Simulation summary

HSE06 gives V_O near the Al2O3/InAs(001) interface (In-terminated InAs) (1.1 Å into the amorphous Al2O3 from interface 2, the lower cation-terminated (001) face of InAs against Al2O3, at a site bonded to 2 Al + 1 In) (remark: one site in one model; one charge is only metastable; not converged with the cell's size; this method missed its lab check) an E_t − E_v (+1/0), InAs of 0.45 eV, an energy from the +1/0 defect transition level up to the InAs CBM of -0.21 eV, a defect level (+1/0) above E_V of a-Al2O3 of 2.33 eV and a (+1/0) charge transition level below the CBM of amorphous Al2O3 of 3.11 eV. HSE06 gives an In vacancy near the interface of HfO2 on In-terminated InAs(001) (6.7 Å into the InAs from interface 2, the lower cation-terminated (001) face of InAs against HfO2, at a site bonded to 4 As) (remark: one site in one model; one charge is only metastable; this method missed its lab check) an E_t − E_v (-2/-3), InAs of 0.58 eV, an energy from the -2/-3 defect transition level up to the InAs CBM of -0.34 eV, a defect level (-2/-3) above E_V of a-HfO2 of 2.66 eV and a (-2/-3) charge transition level below the CBM of amorphous HfO2 of 2.89 eV.